| compound | case | functional | remark | result |
|---|---|---|---|---|
| (101)-oriented TiO$_2$/HfO$_2$ superlattice in the rutile structure | 1 and 3 cation planes in turn, stress-free, space group Pc, the ideal rutile cell's axes | DFT-LDA | the same calculation in r2SCAN+rVV10 missed its lab check; the cell is polar, so this may be a frozen ferroelectric's response; undoped rutile TiO2 comes out much too soft | wavenumber of the soft transverse optical phonon polarised along a 215 cm^-1; frequency of the soft mode polarized along b 187 cm^-1; soft TO mode frequency for E ∥ c 251 cm^-1; fraction of the a-axis ionic permittivity due to the soft mode 0.51; soft-mode fraction of the ionic dielectric constant along b 0.19; soft-mode fraction of the ionic dielectric constant along c 0.24 |
| reaction Ta((CH3)3CN)(N(CH3)2)(NH3)* → Ta((CH3)3CN)(N(CH3)2)(NH2)* + H* on N-terminated ε-TaN(10-11) | - | harmonic transition-state theory on r2SCAN+rVV10//rev-vdW-DF2 | the same calculation in rev-vdW-DF2 missed its lab check on barriers | log10 k$_{fwd}$ (s⁻¹) at 200 °C 8.6; log10 k$_{fwd}$ (s⁻¹) at 300 °C 9.3; log10 k$_{fwd}$ (s⁻¹) at 400 °C 9.8; log10 k$_b$ (s⁻¹ per site, unit coverages) at 300 °C -4.8 |